DFT results

| crystal | symmetry | case | method | calculated band gap [eV] | expt. |
|---|---|---|---|---|---|
| tetragonal Au1 F1 Sr1 Te1 | P4/nmm | - | CAM-B3LYP | 3.97 | - |
| Zr5Ta | P-62m | - | r²SCAN+rVV10 | 0.00 | - |
| trigonal Cs2 I6 Li1 Mn1 | P3̄m1 | - | PBEsol+DMFT | 0.00 | - |
| chalcopyrite LiInTe₂ | - | - | GW (G₀W₀@PBE) | 2.39 | band gap = 1.46 eV (chalcopyrite) |
| BeMnS2 | I-42d | at 4.5 GPa | mBEEF | 2.79 | - |
| C6H14Fe2N4O4S2 | P-1 | - | HSE06+D3 | 2.56 | - |
| orthorhombic Ca1 O6 Sn3 Zn2 | Cmm2 | - | HSE06+D3(BJ) | 1.19 | - |
| tetragonal Hf1 Ru1 Ta6 | I4/mmm | - | r2SCAN | 0.00 | - |